We ran transition-state theory on HSE06-D3(BJ)//r2SCAN+rVV10 (no better than guessing on published processes) on the initial uptake of bis(acetylacetonato)dicarbonylruthenium with no inhibitor on amorphous MoO3 with 4.1 OH per nm² (a model of molybdenum's native oxide) versus amorphous SiO2 with 4.1 OH per nm² (precursor at 10 Pa) (remark: r2SCAN+rVV10 missed its lab check on sticking probabilities; first steps on ideal surfaces, not a film's selectivity; one patch of a glass that a learned potential made; the limits are for a further step that takes 1 s or no time; the slab has a lower form; this approach missed its lab check on selectivity; uptake on SiO2 is rough; uptake on oxidised Mo is rough) and found that its lower limit of the base-10 logarithm of the rate of uptake on oxidised Mo relative to that on SiO<sub>2</sub> at 150 °C is -1.9 and its upper limit of log10 of the uptake rate on oxidized Mo over that on SiO<sub>2</sub> at 150 °C is 5.0.